Relaxed structures from a DFT study of these cases:
- MoO2Cl2 adsorbed on a full inhibitor layer of aniline (bound by aniline → C6H6N* + ½ H2; 3.9 per nm²) on Mo(110), with half a layer of O in threefold hollows (2×1)
- the reaction MoO2Cl2 → MoO2Cl* + Cl* at a full inhibitor layer of aniline (bound by aniline → C6H6N* + ½ H2; 3.9 per nm²) on Mo(110), with half a layer of O in threefold hollows (2×1)
- the reaction MoO2Cl2 → MoOCl2* + O* at a full inhibitor layer of aniline (bound by aniline → C6H6N* + ½ H2; 3.9 per nm²) on Mo(110), with half a layer of O in threefold hollows (2×1)
- the reaction [C6H6N]* + MoO2Cl2 → Cl* + [C6H6N]MoO2Cl at a full inhibitor layer of aniline (bound by aniline → C6H6N* + ½ H2; 3.9 per nm²) on Mo(110), with half a layer of O in threefold hollows (2×1)
- MoO2Cl2 adsorbed on a full inhibitor layer of aniline (bound by aniline → C6H6N* + ½ H2; 3.9 per nm²), less one molecule per cell, on Mo(110), with half a layer of O in threefold hollows (2×1)
- the reaction MoO2Cl2 → MoO2Cl* + Cl* at a full inhibitor layer of aniline (bound by aniline → C6H6N* + ½ H2; 3.9 per nm²), less one molecule per cell, on Mo(110), with half a layer of O in threefold hollows (2×1)
- the reaction [C6H6N]* + MoO2Cl2 → Cl* + [C6H6N]MoO2Cl at a full inhibitor layer of aniline (bound by aniline → C6H6N* + ½ H2; 3.9 per nm²), less one molecule per cell, on Mo(110), with half a layer of O in threefold hollows (2×1)

They can include metastable forms and reference structures, such as a clean host or a free molecule. Learned potentials proposed many of the starting structures, and made any amorphous part.

A slab (C42Cl2H42Mo105N7O15), relaxed in r2SCAN+rVV10 with the first 52 atoms held:
213
Lattice="13.7045 0 0 -5.4097 13.2607 0 0 0 30" pbc="T T F"
Mo 2.164 0.51 6
Mo 9.016 0.51 6
Mo -0.361 1.53 6
Mo 6.492 1.53 6
Mo 3.967 2.55 6
Mo 10.819 2.55 6
Mo 1.443 3.57 6
Mo 8.295 3.57 6
Mo -1.082 4.59 6
Mo 5.77 4.59 6
Mo 3.246 5.61 6
Mo 10.098 5.61 6
Mo 0.721 6.63 6
Mo 7.573 6.63 6
Mo -1.803 7.65 6
Mo 5.049 7.65 6
Mo 2.525 8.671 6
Mo 9.377 8.671 6
Mo 0 9.691 6
Mo 6.852 9.691 6
Mo -2.525 10.711 6
Mo 4.328 10.711 6
Mo 1.803 11.731 6
Mo 8.655 11.731 6
Mo -0.721 12.751 6
Mo 6.131 12.751 6
Mo 0 0 8.223
Mo 6.852 0 8.223
Mo 4.328 1.02 8.223
Mo 11.18 1.02 8.223
Mo 1.803 2.04 8.223
Mo 8.655 2.04 8.223
Mo -0.721 3.06 8.223
Mo 6.131 3.06 8.223
Mo 3.606 4.08 8.223
Mo 10.459 4.08 8.223
Mo 1.082 5.1 8.223
Mo 7.934 5.1 8.223
Mo -1.443 6.12 8.223
Mo 5.41 6.12 8.223
Mo 2.885 7.14 8.223
Mo 9.737 7.14 8.223
Mo 0.361 8.161 8.223
Mo 7.213 8.161 8.223
Mo -2.164 9.181 8.223
Mo 4.688 9.181 8.223
Mo 2.164 10.201 8.223
Mo 9.016 10.201 8.223
Mo -0.361 11.221 8.223
Mo 6.492 11.221 8.223
Mo -2.885 12.241 8.223
Mo 3.967 12.241 8.223
Mo 2.199 0.52 10.423
Mo -0.364 1.532 10.444
Mo 3.996 2.567 10.447
Mo 10.856 2.56 10.422
Mo 8.289 3.572 10.442
Mo -1.053 4.602 10.446
Mo 5.809 4.605 10.416
Mo 3.238 5.618 10.44
Mo 0.757 6.633 10.427
Mo 7.604 6.641 10.448
Mo -1.806 7.649 10.446
Mo 9.411 8.671 10.423
Mo 6.848 9.684 10.442
Mo 4.358 10.713 10.426
Mo 1.798 11.736 10.43
Mo 9.024 0.514 10.466
Mo 6.483 1.55 10.466
Mo 1.436 3.564 10.487
Mo 10.092 5.605 10.486
Mo 5.038 7.651 10.49
Mo 2.548 8.683 10.453
Mo -0.014 9.694 10.496
Mo -2.502 10.721 10.471
Mo 8.669 11.731 10.47
Mo -0.716 12.757 10.477
Mo 6.136 12.762 10.463
Mo 3.792 4.055 12.535
Mo -1.26 6.084 12.545
Mo 7.397 8.119 12.544
Mo 8.82 2.003 12.573
Mo 2.336 10.177 12.552
Mo 9.004 10.204 12.646
Mo 3.971 12.251 12.634
Mo -5.256 13.228 12.589
Mo 11.264 1.066 12.729
Mo 1.764 2.072 12.656
Mo -0.754 3.04 12.74
Mo 6.21 3.065 12.75
Mo 10.436 4.1 12.655
Mo 7.903 5.059 12.73
Mo 5.377 6.132 12.658
Mo 2.843 7.1 12.744
Mo 0.332 8.166 12.666
Mo -2.223 9.133 12.747
Mo -0.235 11.185 12.742
Mo 6.44 11.176 12.721
Mo -2.813 12.297 12.721
Mo 1.396 13.241 12.738
Mo 4.288 1.006 12.755
Mo 1.144 5.127 12.778
Mo 9.793 7.156 12.778
Mo 4.753 9.197 12.783
O 8.485 0.43 13.792
O 3.37 2.555 13.789
O -1.673 4.566 13.807
O 6.973 6.58 13.796
O 1.942 8.642 13.805
O -3.132 10.645 13.831
O 8.098 11.632 13.797
O 5.529 12.67 13.824
O 5.919 1.439 13.902
O 0.897 3.433 13.879
O 9.55 5.457 13.87
O 4.499 7.503 13.873
O -0.576 9.525 13.868
N 12.314 1.814 14.437
N 7.297 3.832 14.447
N 1.083 11.822 14.375
N 2.186 5.914 14.475
N -2.929 7.966 14.492
N 5.831 9.984 14.461
H 2.029 11.415 14.467
N -1.895 13.131 14.462
H 8.191 3.433 14.741
H -0.509 1.403 14.759
H 3.052 5.475 14.788
H 6.695 9.532 14.767
H -2.077 7.549 14.868
H -1.081 12.679 14.877
H 4.706 3.67 15.189
H -0.409 5.775 15.23
H 8.26 7.369 15.284
H -4.365 12.444 15.292
H 9.861 1.153 15.351
H 3.358 9.569 15.483
C 2.783 0.415 15.567
C 11.655 2.316 15.604
C 6.697 4.368 15.621
C 1.582 6.496 15.625
C 10.046 8.538 15.581
C 5.256 10.578 15.627
H 7.072 0.728 15.844
C 8.722 8.175 15.837
C 0.723 12.062 15.755
C 10.361 1.913 15.937
C 5.326 4.255 15.858
C 0.212 6.393 15.87
C -3.924 13.254 15.857
H -0.145 10.128 15.972
C 3.952 10.293 16.031
H 7.041 11.675 16.053
H 4.404 1.673 16.172
H -0.359 3.501 16.177
H -2.032 9.778 16.188
H 3.449 7.275 16.336
C 3.395 1.356 16.395
C 12.337 3.202 16.44
H 8.565 5.115 16.381
C -3.049 9.487 16.4
C 6.034 11.454 16.389
C 1.13 13.231 16.403
C 2.386 7.187 16.536
C 0.074 11.061 16.476
C 7.499 5.022 16.56
C 0.796 0.543 16.936
C 8.015 8.782 16.873
C 4.761 4.822 16.996
C -0.348 6.998 16.993
H 13.49 0.211 17.147
C 9.747 2.424 17.077
H 6.991 8.477 17.066
H 3.694 4.725 17.165
H -1.414 6.901 17.171
C 3.44 10.885 17.184
H 8.744 2.098 17.332
C -3.754 10.089 17.43
C 2.711 1.88 17.482
H 2.432 10.647 17.501
C 5.514 12.043 17.529
C 11.721 3.698 17.579
C 1.402 1.491 17.749
C 6.928 5.577 17.696
C 1.827 7.764 17.665
C 8.62 9.748 17.666
C 6.253 0.142 17.751
C -0.223 11.249 17.821
C 10.419 3.321 17.897
C 5.556 5.494 17.915
C 0.455 7.683 17.895
C 4.211 11.764 17.93
H -3.268 10.843 18.039
H 3.206 2.601 18.123
H 6.119 12.736 18.104
H 6.558 1.057 18.247
H -1.448 4.393 18.216
O 10.156 6.644 18.24
H 7.562 6.098 18.403
H 2.465 8.293 18.363
H -0.735 10.465 18.369
H 8.063 10.229 18.46
C 0.156 12.423 18.46
H 0.862 1.916 18.586
H 9.938 3.719 18.783
H 5.115 5.939 18.799
H 0.018 8.14 18.773
H 3.799 12.228 18.818
H -0.077 12.572 19.508
O -2.23 8.548 19.736
Mo 10.391 7.255 19.793
Cl 8.416 7.839 20.74
Cl 11.288 5.599 21.047

A slab (C42Cl2H42Mo105N7O15), relaxed in r2SCAN+rVV10 with the first 52 atoms held:
213
Lattice="13.7045 0 0 -5.4097 13.2607 0 0 0 30" pbc="T T F"
Mo 2.164 0.51 6
Mo 9.016 0.51 6
Mo -0.361 1.53 6
Mo 6.492 1.53 6
Mo 3.967 2.55 6
Mo 10.819 2.55 6
Mo 1.443 3.57 6
Mo 8.295 3.57 6
Mo -1.082 4.59 6
Mo 5.77 4.59 6
Mo 3.246 5.61 6
Mo 10.098 5.61 6
Mo 0.721 6.63 6
Mo 7.573 6.63 6
Mo -1.803 7.65 6
Mo 5.049 7.65 6
Mo 2.525 8.671 6
Mo 9.377 8.671 6
Mo 0 9.691 6
Mo 6.852 9.691 6
Mo -2.525 10.711 6
Mo 4.328 10.711 6
Mo 1.803 11.731 6
Mo 8.655 11.731 6
Mo -0.721 12.751 6
Mo 6.131 12.751 6
Mo 0 0 8.223
Mo 6.852 0 8.223
Mo 4.328 1.02 8.223
Mo 11.18 1.02 8.223
Mo 1.803 2.04 8.223
Mo 8.655 2.04 8.223
Mo -0.721 3.06 8.223
Mo 6.131 3.06 8.223
Mo 3.606 4.08 8.223
Mo 10.459 4.08 8.223
Mo 1.082 5.1 8.223
Mo 7.934 5.1 8.223
Mo -1.443 6.12 8.223
Mo 5.41 6.12 8.223
Mo 2.885 7.14 8.223
Mo 9.737 7.14 8.223
Mo 0.361 8.161 8.223
Mo 7.213 8.161 8.223
Mo -2.164 9.181 8.223
Mo 4.688 9.181 8.223
Mo 2.164 10.201 8.223
Mo 9.016 10.201 8.223
Mo -0.361 11.221 8.223
Mo 6.492 11.221 8.223
Mo -2.885 12.241 8.223
Mo 3.967 12.241 8.223
Mo 2.201 0.531 10.397
Mo -0.377 1.547 10.422
Mo 10.841 2.551 10.443
Mo 8.307 3.534 10.445
Mo -1.053 4.611 10.441
Mo 5.79 4.569 10.416
Mo 0.773 6.637 10.416
Mo 7.595 6.605 10.436
Mo -1.807 7.659 10.428
Mo 9.395 8.675 10.432
Mo 6.861 9.662 10.449
Mo 1.805 11.717 10.438
Mo 8.685 11.735 10.448
Mo 6.136 12.748 10.45
Mo 9.037 0.486 10.452
Mo 6.512 1.524 10.498
Mo 4.003 2.576 10.462
Mo 1.454 3.58 10.484
Mo 3.243 5.62 10.452
Mo 10.102 5.615 10.464
Mo 5.047 7.642 10.499
Mo 2.576 8.681 10.513
Mo 0.026 9.695 10.482
Mo -2.505 10.733 10.461
Mo 4.325 10.672 10.467
Mo -0.728 12.752 10.452
Mo 0.183 0.033 12.531
Mo -1.248 6.112 12.523
Mo 6.828 0.055 12.631
Mo 1.746 2.075 12.62
Mo 3.76 4.065 12.592
Mo 10.458 4.135 12.627
Mo 7.92 5.202 12.592
Mo 5.398 6.177 12.58
Mo 0.383 8.185 12.604
Mo 7.424 8.175 12.643
Mo 9.05 10.231 12.619
Mo 6.503 11.274 12.63
Mo 3.969 12.337 12.573
Mo 4.281 1.024 12.728
Mo 11.272 1.077 12.745
Mo 8.831 2.069 12.741
Mo -0.761 3.043 12.739
Mo 9.811 7.196 12.749
Mo -2.198 9.121 12.724
Mo -0.222 11.203 12.68
Mo -2.796 12.318 12.722
Mo 6.307 3.105 12.796
Mo 1.139 5.129 12.757
Mo 2.845 7.083 12.83
Mo 4.796 9.258 12.838
Mo 2.291 10.276 12.882
O 8.147 11.726 13.731
O 8.443 0.355 13.844
O 3.303 2.487 13.776
O -1.668 4.602 13.794
O 9.51 5.47 13.823
O -0.566 9.513 13.788
O -3.081 10.651 13.819
O 5.549 12.617 13.831
O 5.905 1.393 13.857
O 0.889 3.448 13.86
O 6.915 6.457 13.942
O 1.883 8.552 13.874
O 4.525 7.495 14.065
N 12.328 1.816 14.438
N 7.952 3.124 14.433
N -2.764 7.841 14.445
N -1.834 13.127 14.446
H 8.499 3.983 14.458
N 2.11 5.848 14.514
N 3.79 10.312 14.5
H 4.315 11.187 14.518
N 1.025 11.475 14.451
H 1.808 12.13 14.538
H -1.96 7.241 14.64
Cl 6.615 9.497 14.58
H -0.494 1.37 14.71
Cl 5.12 4.213 14.776
H 2.868 5.226 14.786
H -0.966 12.733 14.805
H 0.229 7.784 15.212
H -4.346 12.539 15.267
H 9.605 9.985 15.534
H -1.376 10.515 15.508
C 2.879 0.394 15.576
H 10.272 0.569 15.611
Mo 5.497 6.65 15.617
C 11.695 2.174 15.682
C 1.356 6.002 15.711
C 10.28 7.949 15.71
H 6.992 0.943 15.81
C 7.615 2.992 15.805
H 2.546 8.254 15.831
C 0.625 11.294 15.816
C 1.562 0.031 15.863
C 0.423 7.017 15.947
C 3.856 9.944 15.874
H -0.694 3.831 16.044
C 10.667 1.385 16.2
H 4.562 1.561 16.197
H 8.217 5.036 16.16
H 10.828 5.928 16.208
C 9.639 9.105 16.159
C -0.626 10.81 16.225
H 5.208 11.579 16.272
C 3.544 1.276 16.428
C 7.097 1.842 16.395
C 12.202 3.23 16.44
C 3.187 8.862 16.442
H 2.478 12.135 16.51
C 7.773 4.144 16.597
H 2.308 4.27 16.554
C 10.341 6.834 16.557
O 6.609 7.444 16.602
C 1.613 5.081 16.737
O 4.349 6.018 16.689
C 4.668 10.74 16.703
C 1.523 11.717 16.806
C 0.909 0.58 16.966
H -0.116 0.293 17.177
C -0.178 7.14 17.196
H -0.863 7.96 17.367
C 9.092 9.144 17.436
C 10.175 1.629 17.477
C 2.896 1.803 17.534
C -0.932 10.724 17.578
C 6.703 1.864 17.728
C 11.681 3.483 17.703
C 1.57 1.47 17.801
C 9.803 6.889 17.833
C 3.297 8.607 17.807
H 8.596 10.05 17.766
H 9.387 1 17.872
C 7.373 4.158 17.923
H -1.913 10.356 17.861
C 1.01 5.211 17.976
C 4.779 10.473 18.056
H 6.284 0.963 18.161
H 3.431 2.493 18.18
C 10.676 2.68 18.232
C 0.118 6.25 18.219
H 2.759 7.76 18.216
C 1.219 11.603 18.152
H -1.624 4.309 18.278
C 9.177 8.046 18.282
C 6.823 3.016 18.495
H 7.481 5.072 18.496
H 9.873 6.015 18.471
C -0.013 11.098 18.55
C 4.086 9.405 18.62
H 1.055 1.894 18.655
H 5.409 11.106 18.671
H 1.242 4.492 18.754
H 1.953 11.913 18.886
H 10.282 2.876 19.222
H -0.344 6.366 19.193
H 8.744 8.087 19.275
H 6.493 3.023 19.528
H -0.259 11.01 19.601
H 4.171 9.195 19.679

A slab (C42Cl2H42Mo105N7O15), relaxed in r2SCAN+rVV10 with the first 52 atoms held:
213
Lattice="13.7045 0 0 -5.4097 13.2607 0 0 0 30" pbc="T T F"
Mo 2.164 0.51 6
Mo 9.016 0.51 6
Mo -0.361 1.53 6
Mo 6.492 1.53 6
Mo 3.967 2.55 6
Mo 10.819 2.55 6
Mo 1.443 3.57 6
Mo 8.295 3.57 6
Mo -1.082 4.59 6
Mo 5.77 4.59 6
Mo 3.246 5.61 6
Mo 10.098 5.61 6
Mo 0.721 6.63 6
Mo 7.573 6.63 6
Mo -1.803 7.65 6
Mo 5.049 7.65 6
Mo 2.525 8.671 6
Mo 9.377 8.671 6
Mo 0 9.691 6
Mo 6.852 9.691 6
Mo -2.525 10.711 6
Mo 4.328 10.711 6
Mo 1.803 11.731 6
Mo 8.655 11.731 6
Mo -0.721 12.751 6
Mo 6.131 12.751 6
Mo 0 0 8.223
Mo 6.852 0 8.223
Mo 4.328 1.02 8.223
Mo 11.18 1.02 8.223
Mo 1.803 2.04 8.223
Mo 8.655 2.04 8.223
Mo -0.721 3.06 8.223
Mo 6.131 3.06 8.223
Mo 3.606 4.08 8.223
Mo 10.459 4.08 8.223
Mo 1.082 5.1 8.223
Mo 7.934 5.1 8.223
Mo -1.443 6.12 8.223
Mo 5.41 6.12 8.223
Mo 2.885 7.14 8.223
Mo 9.737 7.14 8.223
Mo 0.361 8.161 8.223
Mo 7.213 8.161 8.223
Mo -2.164 9.181 8.223
Mo 4.688 9.181 8.223
Mo 2.164 10.201 8.223
Mo 9.016 10.201 8.223
Mo -0.361 11.221 8.223
Mo 6.492 11.221 8.223
Mo -2.885 12.241 8.223
Mo 3.967 12.241 8.223
Mo 2.202 0.522 10.417
Mo -0.357 1.532 10.434
Mo 10.85 2.552 10.44
Mo 8.299 3.551 10.449
Mo -1.051 4.61 10.438
Mo 5.787 4.57 10.426
Mo 0.765 6.638 10.422
Mo 9.41 8.672 10.421
Mo 6.843 9.673 10.447
Mo 4.348 10.703 10.436
Mo 1.816 11.727 10.419
Mo 9.041 0.501 10.45
Mo 6.51 1.53 10.495
Mo 4.004 2.569 10.481
Mo 1.452 3.563 10.477
Mo 3.249 5.613 10.451
Mo 10.113 5.611 10.472
Mo 7.595 6.63 10.458
Mo -1.804 7.654 10.453
Mo 5.031 7.669 10.464
Mo 2.553 8.676 10.464
Mo 0.014 9.697 10.496
Mo -2.503 10.732 10.46
Mo 8.672 11.73 10.46
Mo -0.714 12.752 10.458
Mo 6.142 12.766 10.46
Mo -1.238 6.097 12.545
Mo 6.842 0.072 12.644
Mo 1.805 2.073 12.645
Mo 3.75 4.067 12.617
Mo 10.479 4.098 12.628
Mo 7.987 5.183 12.579
Mo 5.418 6.13 12.606
Mo 7.403 8.124 12.564
Mo 9.006 10.203 12.625
Mo 3.982 12.284 12.607
Mo -5.248 13.238 12.579
Mo 11.295 1.048 12.714
Mo 8.822 2.076 12.72
Mo -0.717 3.051 12.709
Mo 0.364 8.184 12.652
Mo -2.209 9.15 12.736
Mo 2.335 10.242 12.684
Mo -0.211 11.223 12.683
Mo 6.447 11.171 12.704
Mo -2.776 12.284 12.703
Mo 4.296 1.035 12.755
Mo 6.293 3.106 12.84
Mo 1.156 5.142 12.757
Mo 2.851 7.095 12.779
Mo 9.822 7.191 12.794
Mo 4.736 9.184 12.803
O 8.486 0.375 13.826
O 3.356 2.504 13.845
O -1.671 4.529 13.805
O 9.54 5.437 13.84
O 1.977 8.626 13.831
O -0.562 9.564 13.804
O -3.145 10.645 13.812
O 8.098 11.625 13.772
O 5.529 12.655 13.813
O 5.925 1.383 13.887
O 0.922 3.448 13.854
O 6.967 6.524 13.919
O 4.526 7.426 13.949
O 5.218 4.559 14.044
N 12.566 1.633 14.325
N 1.25 11.472 14.348
H 2.051 12.11 14.348
H -0.167 1.28 14.421
N 7.835 3.1 14.405
N 5.907 9.954 14.424
N -1.759 13.008 14.446
H 8.43 3.928 14.486
N 2.052 5.979 14.486
N -2.794 7.93 14.465
H 6.784 9.46 14.617
H -1.951 7.42 14.743
H -0.844 12.669 14.745
H 2.81 5.438 14.914
H -4.369 12.555 15.086
H -0.495 5.468 15.209
H 3.415 10.078 15.466
Mo 5.783 5.892 15.56
C 1.332 6.536 15.596
C 2.968 0.073 15.656
C 12.205 1.859 15.704
C 10.246 8.275 15.705
C 5.519 10.456 15.696
C 0.929 11.489 15.75
H 10.779 0.254 15.826
H 5.543 2.48 15.765
C 7.67 2.777 15.799
H 9.273 6.368 15.839
H -0.36 9.769 15.833
C -3.804 13.088 15.837
H -0.074 3.449 15.89
C 0.011 6.173 15.854
H -2.574 10.224 15.896
H 2.211 13.199 16.041
C 4.199 10.428 16.13
H 9.746 3.185 16.176
H 7.563 10.84 16.236
O 7.128 5.287 16.302
C 9.443 7.317 16.328
H 3.012 7.676 16.299
C 11.313 1.022 16.369
C 6.424 2.565 16.382
C -0.797 2.838 16.412
C -3.206 9.482 16.358
C 0.073 10.587 16.385
C 1.994 7.371 16.499
C 1.532 12.499 16.517
H 4.767 0.724 16.613
C 8.779 2.982 16.624
C 6.535 10.827 16.583
C 3.702 0.583 16.727
Cl 4.04 4.896 16.753
Cl 5.611 7.728 16.905
C 0.988 0.122 17.048
C -0.634 6.612 17.01
H -1.654 6.297 17.204
H 8.226 13.175 17.167
C 3.911 10.691 17.464
C 8.899 7.564 17.581
C -3.764 9.726 17.607
C 11.156 1.154 17.744
C 1.358 7.784 17.658
C -0.199 10.732 17.741
C 6.288 2.607 17.761
C -0.976 2.971 17.779
H 2.891 10.597 17.81
C 3.084 0.86 17.936
C 0.045 7.402 17.924
C 6.236 11.105 17.904
C 1.282 12.607 17.875
C 8.631 3.029 18.002
H 8.279 6.806 18.044
C 1.72 0.652 18.1
H -3.562 10.676 18.093
H 5.3 2.5 18.189
C 9.14 8.772 18.224
H -0.885 10.034 18.204
H 10.465 0.496 18.256
H -0.414 3.727 18.316
H 7.188 0.125 18.438
H 1.895 8.411 18.359
C 4.922 11.021 18.356
C 11.864 2.115 18.454
C 0.399 11.732 18.495
C 7.381 2.851 18.579
H 9.494 3.239 18.618
H 7.036 11.367 18.588
H 3.676 1.235 18.763
H -0.443 7.718 18.838
H 1.235 0.88 19.042
H 8.703 8.967 19.196
H 4.689 11.199 19.399
H 11.737 2.202 19.527
H 0.183 11.825 19.553
H 7.258 2.918 19.654

A slab (C42Cl2H42Mo105N7O15, net moment 1 μB), relaxed in r2SCAN+rVV10 with the first 52 atoms held:
213
Lattice="13.7045 0 0 -5.4097 13.2607 0 0 0 30" pbc="T T F"
Mo 2.164 0.51 6
Mo 9.016 0.51 6
Mo -0.361 1.53 6
Mo 6.492 1.53 6
Mo 3.967 2.55 6
Mo 10.819 2.55 6
Mo 1.443 3.57 6
Mo 8.295 3.57 6
Mo -1.082 4.59 6
Mo 5.77 4.59 6
Mo 3.246 5.61 6
Mo 10.098 5.61 6
Mo 0.721 6.63 6
Mo 7.573 6.63 6
Mo -1.803 7.65 6
Mo 5.049 7.65 6
Mo 2.525 8.671 6
Mo 9.377 8.671 6
Mo 0 9.691 6
Mo 6.852 9.691 6
Mo -2.525 10.711 6
Mo 4.328 10.711 6
Mo 1.803 11.731 6
Mo 8.655 11.731 6
Mo -0.721 12.751 6
Mo 6.131 12.751 6
Mo 0 0 8.223
Mo 6.852 0 8.223
Mo 4.328 1.02 8.223
Mo 11.18 1.02 8.223
Mo 1.803 2.04 8.223
Mo 8.655 2.04 8.223
Mo -0.721 3.06 8.223
Mo 6.131 3.06 8.223
Mo 3.606 4.08 8.223
Mo 10.459 4.08 8.223
Mo 1.082 5.1 8.223
Mo 7.934 5.1 8.223
Mo -1.443 6.12 8.223
Mo 5.41 6.12 8.223
Mo 2.885 7.14 8.223
Mo 9.737 7.14 8.223
Mo 0.361 8.161 8.223
Mo 7.213 8.161 8.223
Mo -2.164 9.181 8.223
Mo 4.688 9.181 8.223
Mo 2.164 10.201 8.223
Mo 9.016 10.201 8.223
Mo -0.361 11.221 8.223
Mo 6.492 11.221 8.223
Mo -2.885 12.241 8.223
Mo 3.967 12.241 8.223
Mo 2.201 0.523 10.417
Mo -0.358 1.533 10.435
Mo 10.85 2.552 10.44
Mo -1.052 4.61 10.438
Mo 5.787 4.572 10.429
Mo 3.251 5.614 10.45
Mo 0.764 6.638 10.421
Mo 9.41 8.673 10.42
Mo 6.843 9.675 10.448
Mo 4.347 10.704 10.436
Mo 1.816 11.727 10.419
Mo 9.041 0.502 10.451
Mo 6.51 1.53 10.494
Mo 4.004 2.57 10.482
Mo 1.452 3.565 10.477
Mo 8.299 3.551 10.451
Mo 10.108 5.611 10.474
Mo 7.594 6.631 10.458
Mo -1.804 7.655 10.452
Mo 5.034 7.671 10.465
Mo 2.553 8.677 10.462
Mo 0.014 9.698 10.495
Mo -2.504 10.733 10.459
Mo 8.672 11.731 10.459
Mo -0.715 12.753 10.457
Mo 6.142 12.767 10.46
Mo -1.238 6.097 12.544
Mo 6.842 0.075 12.643
Mo 1.805 2.073 12.645
Mo 3.748 4.069 12.616
Mo 10.479 4.098 12.63
Mo 7.986 5.184 12.585
Mo 5.414 6.138 12.612
Mo 7.406 8.118 12.56
Mo 0.361 8.184 12.65
Mo 9.004 10.203 12.624
Mo 3.981 12.285 12.606
Mo -5.25 13.239 12.58
Mo 11.295 1.049 12.714
Mo 8.822 2.077 12.72
Mo -0.717 3.053 12.709
Mo -2.21 9.152 12.734
Mo 2.334 10.241 12.686
Mo -0.213 11.226 12.682
Mo 6.446 11.175 12.704
Mo -2.777 12.285 12.702
Mo 4.296 1.035 12.754
Mo 6.296 3.104 12.839
Mo 1.157 5.141 12.757
Mo 2.85 7.104 12.773
Mo 9.825 7.191 12.796
Mo 4.736 9.185 12.798
O 8.485 0.375 13.825
O 3.357 2.506 13.843
O -1.67 4.53 13.806
O 9.541 5.438 13.844
O 1.97 8.626 13.83
O -0.564 9.567 13.802
O -3.146 10.647 13.809
O 8.098 11.626 13.773
O 5.525 12.658 13.814
O 5.924 1.383 13.887
O 0.922 3.449 13.854
O 6.96 6.54 13.929
O 4.513 7.438 13.941
O 5.22 4.56 14.036
N 12.566 1.636 14.325
N 1.251 11.469 14.347
H 2.047 12.114 14.349
H -0.168 1.281 14.42
N 7.834 3.094 14.408
N 5.898 9.963 14.422
N -1.761 13.009 14.445
H 8.434 3.917 14.494
N 2.063 5.979 14.482
N -2.791 7.934 14.465
H 6.768 9.46 14.619
H -1.948 7.423 14.741
H -0.846 12.67 14.745
H 2.833 5.454 14.906
H -4.373 12.563 15.083
H -0.489 5.482 15.199
H 3.406 10.059 15.468
Mo 5.841 5.85 15.588
C 1.345 6.534 15.593
C 2.966 0.075 15.655
C 12.207 1.865 15.704
C 10.255 8.282 15.707
C 5.505 10.464 15.693
C 0.929 11.481 15.749
H 10.789 0.253 15.833
H 5.537 2.477 15.763
C 7.666 2.76 15.799
C 0.021 6.181 15.847
H -0.354 9.757 15.83
C -3.807 13.092 15.835
H -0.08 3.463 15.882
H 9.301 6.367 15.859
H -2.577 10.237 15.884
H 2.206 13.194 16.044
C 4.187 10.419 16.13
H 9.744 3.155 16.18
H 7.546 10.868 16.229
C 9.465 7.32 16.341
H 3.034 7.656 16.305
C 11.321 1.025 16.374
C 6.418 2.555 16.38
C -0.798 2.849 16.408
O 7.185 5.275 16.357
C -3.201 9.494 16.353
C 0.076 10.576 16.383
C 2.012 7.36 16.501
C 1.529 12.492 16.518
H 4.767 0.715 16.615
C 8.775 2.953 16.627
C 6.519 10.847 16.578
C 3.701 0.577 16.728
Cl 4.062 4.899 16.767
Cl 5.658 7.733 16.873
C 0.985 0.129 17.046
C -0.623 6.618 17.004
H -1.645 6.309 17.195
H 8.223 13.184 17.165
C 3.898 10.68 17.465
C 8.926 7.571 17.597
C -3.755 9.742 17.603
C 11.169 1.158 17.749
C 1.377 7.771 17.661
C -0.199 10.719 17.738
C 6.281 2.593 17.759
C -0.974 2.984 17.775
H 2.88 10.574 17.812
C 3.084 0.858 17.937
C 0.061 7.398 17.923
C 6.219 11.118 17.901
C 1.277 12.597 17.875
C 8.626 2.997 18.004
C 1.719 0.652 18.1
H 8.315 6.811 18.068
H -3.558 10.696 18.082
H 5.292 2.495 18.185
C 9.159 8.785 18.23
H -0.883 10.019 18.2
H 10.483 0.497 18.264
H -0.414 3.744 18.309
H 7.181 0.116 18.44
H 1.918 8.39 18.367
C 4.907 11.02 18.355
C 11.874 2.123 18.454
C 0.396 11.72 18.494
C 7.374 2.827 18.58
H 9.49 3.2 18.622
H 7.018 11.388 18.583
H 3.677 1.227 18.765
H -0.426 7.712 18.839
H 1.234 0.88 19.042
H 8.726 8.983 19.203
H 4.673 11.196 19.399
H 11.75 2.212 19.528
H 0.177 11.812 19.551
H 7.25 2.894 19.654
